DFT results

Within MEAM (force field), Mg$_{3}$Li$_{5}$ in Cmmm, #65 is found to have a shear modulus (Hill average) of 11.13 GPa, a Young's modulus (Hill average) of 27.44 GPa, a highest zone-centre vibration of the computed cell of 274.0 cm⁻¹, a Poisson's ratio (Hill average) of 0.233, a longitudinal speed of sound in a polycrystal of 5.355 km/s and a transverse speed of sound in a polycrystal of 3.161 km/s. InLu$_{3}$C in Pm$\bar{3}$m, #221 was studied in LDA, where its density of states within about 0.2 eV of the Fermi level equals 0.151 states/eV per atom. Within LAK, fluorite-type Sn$_{2}$Pt is found to have a density of states within about 0.2 eV of the Fermi level of 0.291 states/eV per atom and a mean Fermi velocity of 9.733 10⁵ m/s. Within r²SCAN, B2 AlCo is found to have a phonon-limited resistivity at 300 K of 3.5 μΩ cm. Experiment gives it a resistivity of 16.6 μΩ cm.